Calculated properties

HSE06 hybrid DFT gives a nearest-neighbor Liᵢ–Ag_Zn pair in wurtzite zinc oxide (P6₃mc, #186) (charge +1, spin 1/2, about Cs symmetry, nucleus: Zn with 4 O at 1.95 to 1.99 Å, 2.97 Å from the atom with the most spin, mean of 2 alike) (remark: the isotropic part lacks core polarization) a ⁶⁷Zn Fermi contact parameter a of -6.82 MHz and a ⁶⁷Zn anisotropic hyperfine constant b (A∥ = a + 2b) of -0.81 MHz.
HSE06 hybrid DFT gives a nearest-neighbor Zn_Al–Hf_Al pair in alpha-alumina (charge -1, spin 1/2, about C1 symmetry, nucleus: Zn with 6 O at 1.91 to 2.25 Å, part of the defect, 2.82 Å from the atom with the most spin) (remark: the isotropic part lacks core polarization) a ⁶⁷Zn Fermi contact parameter a of 2.48 MHz and a ⁶⁷Zn anisotropic hyperfine constant b (A∥ = a + 2b) of 0.43 MHz.
PBEsol on HSE06 geometries gives Li on Zn's site next to Mg on Zn's site in InGaZnO4 (P2/m) (Ga and Zn ordered in rows, charge +1, spin 1, about Cs symmetry, nucleus: Zn with 4 O at 1.96 to 2.04 Å, 2.04 Å from the atom with the most spin, mean of 2 alike) (remark: the isotropic part lacks core polarization) a ⁶⁷Zn Fermi contact parameter a of -7.02 MHz and a ⁶⁷Zn anisotropic hyperfine constant b (A∥ = a + 2b) of -0.72 MHz.